DFT results

Q: What does r²SCAN ΔSCF on r²SCAN+rVV10 geometries give for a surface Al atom (bonded to 3 N, and to As of the adsorbate; level with the adsorbate-free surface's top heavy atom; one of 2 alike) beside reacted AsH3 (split into AsH2 (on Al) and H (on N)) on AlN(101̄0) (clean surface) (1.08 nm⁻² coverage) (remark: its lab check passed, but had no case like this; its calibration, in a metal, may not carry over; other products may be lower)?
A: The Al 2p3/2 binding energy (referenced to the vacuum level of the adsorbate-free surface, calibrated to one measured line) is 77.75 eV.

Task: estimate the r²SCAN ΔSCF on r²SCAN+rVV10 geometries result for a surface Al atom (bonded to 5 O, and to F of the adsorbate; 1.6 Å below the adsorbate-free surface's top heavy atom) beside reacted HF (split into F (on Al) and H (on O)) on hydroxylated α-Al₂O₃(11̄02) (4.1 terminal OH/nm², 4.1 bridging OH/nm²) (0.82 nm⁻² coverage) (remark: its lab check passed, but had no case like this; its calibration, in a metal, may not carry over; other products may be lower).
Answer: Al 2p3/2 binding energy (referenced to the vacuum level of the adsorbate-free surface, calibrated to one measured line) 79.35 eV